{"compound": "P3 S1 Se2 Y6", "space_group": "C2/m", "method": "r2SCAN", "remark": "metallic, and in good metals electrons carry most of the heat", "ratio of bulk to shear moduli (K/G)": 1.50, "longitudinal speed of sound [km/s]": 5.80, "shear-wave speed cs [km/s]": 3.45, "mean sound speed [km/s]": 3.82, "Debye characteristic temperature [K]": 400, "lower limit of lattice thermal conductivity [W/m-K]": 0.87}
{"compound": "Co3 Mn2 Zn3", "space_group": "Pmmm", "method": "r2SCAN", "remark": "metallic, and in good metals electrons carry most of the heat", "ratio of bulk to shear moduli (K/G)": 2.24, "longitudinal speed of sound [km/s]": 5.30, "shear-wave speed cs [km/s]": 2.80, "mean sound speed [km/s]": 3.13, "Debye characteristic temperature [K]": 403, "lower limit of lattice thermal conductivity [W/m-K]": 1.1}
{"compound": "BaZrS3", "space_group": "C2/m", "method": "r2SCAN+rVV10", "ratio of bulk to shear moduli (K/G)": 2.53, "longitudinal speed of sound [km/s]": 4.07, "shear-wave speed cs [km/s]": 2.07, "mean sound speed [km/s]": 2.32, "Debye characteristic temperature [K]": 234, "lower limit of lattice thermal conductivity [W/m-K]": 0.53}
{"compound": "Cu2 Ga1 Ru1", "space_group": "P4/mmm", "method": "r2SCAN", "remark": "metallic, and in good metals electrons carry most of the heat", "ratio of bulk to shear moduli (K/G)": 2.69, "longitudinal speed of sound [km/s]": 5.29, "shear-wave speed cs [km/s]": 2.63, "mean sound speed [km/s]": 2.96, "Debye characteristic temperature [K]": 377, "lower limit of lattice thermal conductivity [W/m-K]": 1.1}
{"compound": "Mg1 Pt2 Sc2 Y1", "space_group": "P-3m1", "method": "r2SCAN", "remark": "metallic, and in good metals electrons carry most of the heat", "ratio of bulk to shear moduli (K/G)": 2.78, "longitudinal speed of sound [km/s]": 4.01, "shear-wave speed cs [km/s]": 1.98, "mean sound speed [km/s]": 2.22, "Debye characteristic temperature [K]": 242, "lower limit of lattice thermal conductivity [W/m-K]": 0.59}
{"compound": "Bi6Ti3TeO18", "space_group": "P1", "method": "r2SCAN", "ratio of bulk to shear moduli (K/G)": 1.47, "longitudinal speed of sound [km/s]": 4.30, "shear-wave speed cs [km/s]": 2.57, "mean sound speed [km/s]": 2.85, "Debye characteristic temperature [K]": 359, "lower limit of lattice thermal conductivity [W/m-K]": 0.95}
{"compound": "Pd2 Pt1 Rh1", "space_group": "P6_3/mmc", "method": "r2SCAN", "remark": "metallic, and in good metals electrons carry most of the heat", "ratio of bulk to shear moduli (K/G)": 2.86, "longitudinal speed of sound [km/s]": 4.65, "shear-wave speed cs [km/s]": 2.27, "mean sound speed [km/s]": 2.55, "Debye characteristic temperature [K]": 310, "lower limit of lattice thermal conductivity [W/m-K]": 0.85}
{"compound": "P3 Si1 Sn1", "space_group": "Pnma", "method": "r2SCAN", "remark": "metallic, and in good metals electrons carry most of the heat", "ratio of bulk to shear moduli (K/G)": 1.64, "longitudinal speed of sound [km/s]": 5.51, "shear-wave speed cs [km/s]": 3.20, "mean sound speed [km/s]": 3.55, "Debye characteristic temperature [K]": 381, "lower limit of lattice thermal conductivity [W/m-K]": 0.86}